Simulation summary

According to HSE06 hybrid DFT, V3GaN in Cmcm has a volume of 11.6 Å³/atom.
At the r2SCAN meta-GGA level, WRu6 in Immm shows a volume of 14.1 Å³/atom.